The (40-1) surface of Co3Se4 (C2/m) was studied in r²SCAN, where its surface formation energy equals 0.57 J/m2.
SrPtIn6 (P-6m2) was studied in r²SCAN+rVV10, where its D_calc equals 7.35 g/cm³, its energy relative to the most stable decomposition products equals 194 meV/atom, its E_coh equals 3.27 eV atom⁻¹ and its N(EF) equals 0.54 per eV per atom.